| Formula | Space group | Method | Remark | Mixing energy relative to Mn2IrRh2PtAl2 and Mn2IrRh2PtGa2 in the P-4m2 structure [meV per atom] |
|---|---|---|---|---|
| Mn4Ir2Rh4Pt2AlGa3 | No. 42 | DFT-HSE06 | doubtful: it includes the strain energy of another functional's geometry | -0.578 |